{"formula": "Hf1 Rh1 Y1", "sg": "#62", "xc": "r2SCAN", "volume [Å³/atom]": 22.1}
{"formula": "F2 O4 Pb2 Se1", "sg": "#15", "xc": "GW (G0W0 from r2SCAN)", "computed band gap [eV]": 5.69}
{"formula": "Pt1 Sc6 Sn2", "sg": "#189", "xc": "r2SCAN", "states at the Fermi level [per eV per atom]": 0.73}
{"formula": "Fe1 V1 Zr1", "sg": "#38", "xc": "r2SCAN", "nearest neighbours (V–V) [Å]": 2.51, "nearest neighbours (V–Fe) [Å]": 2.52, "nearest neighbours (Zr–Fe) [Å]": 2.95}
{"formula": "Ba1 Ca2 Ir1 O5", "sg": "#71", "case": "Ir-193 Mossbauer data", "xc": "r2SCAN", "isomer shift against Ir metal (Ir) [mm/s]": -0.91}
{"formula": "As2 Ba1 Pd2 Y1", "sg": "#164", "xc": "r2SCAN", "colour CIELAB (L*)": 73, "colour CIELAB (a*)": -7, "colour CIELAB (b*)": 19, "colour CIELAB (C*)": 20}
{"formula": "Al3 Ge2 La3 Rh1", "sg": "#189", "xc": "r2SCAN", "energy of formation [eV/atom]": -0.85}
{"formula": "Cr1 O5 P2 Rb1 S2", "sg": "#5", "xc": "r2SCAN", "site moments (Cr) [μB]": 2.46}
{"formula": "Cu1 Nb4 S8", "sg": "#194", "xc": "r2SCAN", "mean Bader basin volume (Cu) [Å³]": 11.0, "mean Bader basin volume (Nb) [Å³]": 12.8, "mean Bader basin volume (S) [Å³]": 21.9}
{"formula": "Ag2 Al1 B1 S4", "sg": "#82", "xc": "r2SCAN", "electrons per atom (filled shells, Ag 4d)": 9.8, "band centre from the valence band top (filled shells, Ag 4d) [eV]": -3.04, "electrons per atom (filled shells, Al 3p)": 1.6, "electrons per atom (filled shells, B 2p)": 2.3, "electrons per atom (filled shells, S 3p)": 4.7, "band centre from the valence band top (filled shells, S 3p) [eV]": -3.39}
{"formula": "NaCl-type GdS", "xc": "r2SCAN", "electrons per atom (filled shells, Gd 5d)": 2.2, "electrons per atom (filled shells, Gd 4f)": 7.1, "band centre from the Fermi level (filled shells, Gd 4f) [eV]": -5.97, "electrons per atom (filled shells, S 3p)": 4.6, "band centre from the Fermi level (filled shells, S 3p) [eV]": -5.28}
{"formula": "Cl6 Rb1 Sb1 Sr1", "sg": "#149", "xc": "r2SCAN+rVV10", "computed band gap [eV]": 3.79}